Simulation summary

Calculations on BeCN2 (I-4m2) with r2SCAN-L (remark: doubtful) yield a mh* (harmonic average over directions) of 0.793 m₀.
Calculations on Al3PO7 (R3m) with LDA yield a mh* (harmonic average over directions) of 2.627 m₀.
Calculations on YSc3Pt4Sb4 (P-43m) with PBEsol yield a mh* (harmonic average over directions) of 0.196 m₀, a Voigt–Reuss–Hill shear modulus of 58.13 GPa, a modulus of elasticity (Hill average) of 150.4 GPa, a highest Γ-point phonon frequency of the simulation cell of 249.5 cm^-1, a ΔH_mix relative to YPtSb (F-43m) and ScPtSb (F-43m) of 8.730 meV atom⁻¹ and a Hill-averaged Poisson ratio of 0.293.
Calculations on YSc3S6 (Cm) with HSE06+D3(BJ) yield a mh* (harmonic average over directions) of 0.904 m₀, a Voigt–Reuss–Hill shear modulus of 23.25 GPa, a modulus of elasticity (Hill average) of 59.97 GPa, a highest Γ-point phonon frequency of the simulation cell of 370.1 cm^-1, a ΔH_mix relative to Sc2S3 (P-3m1) and Y2S3 (P-3m1) of 15.62 meV atom⁻¹ and a Hill-averaged Poisson ratio of 0.289.
With OFR2, we obtain for Y4Se3O4 (Amm2) a mh* (harmonic average over directions) of 0.205 m₀.
With SOGGA, we obtain for Au2Ga2Se3Te (C2) (remark: doubtful: the gap is so narrow that the bands may be inverted) a mh* (harmonic average over directions) of 0.089 m₀.
With PBEsol, we obtain for LiAgGa2S4 (I-4) a mh* (harmonic average over directions) of 0.665 m₀, a Voigt–Reuss–Hill shear modulus of 22.34 GPa, a modulus of elasticity (Hill average) of 59.35 GPa, an elastic stiffness coefficient c11 of 77.67 GPa and an elastic stiffness coefficient c12 of 46.09 GPa.
With HLE17, we obtain for SrCaNCl (R3m) (remark: doubtful) a mh* (harmonic average over directions) of 3.458 m₀.
With MS-PBEl, we obtain for Hf2PdTe3Se3 (R3) (remark: doubtful: the gap is so narrow that the bands may be inverted) a mh* (harmonic average over directions) of 0.493 m₀.
With r2SCAN+rVV10, we obtain for PbMgSe2 (R3m) a mh* (harmonic average over directions) of 0.870 m₀.
With PBEsol, we obtain for MgPb2S2Se (Immm) a mh* (harmonic average over directions) of 0.227 m₀, a Voigt–Reuss–Hill shear modulus of 25.42 GPa, a modulus of elasticity (Hill average) of 66.94 GPa, a Hill-averaged Poisson ratio of 0.317 and a polycrystalline longitudinal sound velocity of 3.747 km/s.
With LDA, we obtain for PbCdSSe (P6_3mc) a mh* (harmonic average over directions) of 0.688 m₀.